α-cristobalite SiO2(101) with 4.9 single silanols per nm², recoil ejection of Si(OH) from the surface, kick along the outward normal to the group Si(OH) as a whole, which has 3 Si-O bonds to the surface and whose Si lies 1.59 Å below the highest atom, 1.63 nm² cell at 0 K, one trajectory after a recoil of 25.19 eV | r2SCAN molecular dynamics | gain in potential energy (at 58.25 fs) 17.38 eV | gain in potential energy (at 71.58 fs) 18.28 eV | gain in potential energy (at 86.33 fs) 19.51 eV
GaN (space group P63mc), intrinsic I_1 fault on the (0001) plane, under 3% compressive strain along the plane's normal, counting the work against that constant stress | LDA on r2SCAN geometries | step in an electron's potential energy across the fault (going towards the cation face) -0.125 eV
CdI2-type IrTe2 | PBEsol + Boltzmann transport with electron-phonon scattering (remark: the same calculation in r2SCAN missed its lab check; without dispersion, so weakly bound layers or chains may lie too far apart) | phonon-limited resistivity at 295 K (along a) 28.6 μΩ cm | phonon-limited resistivity at 295 K (along c) 55.6 μΩ cm | phonon-limited resistivity at 295 K (from the conductivity's mean over directions) 34.2 μΩ cm | electron mean free path at 295 K, as ρλ over the phonon-limited resistivity 3.69 nm
Mo5Si3 (space group I4/mcm), native Si interstitial (Si_i) | PBEsol + transition-state theory with r2SCAN vibrations (remark: the same calculation in r2SCAN missed its lab check on diffusion in compounds) | log10 of the defect's own diffusion coefficient in cm²/s at 300 °C (along c) -5.1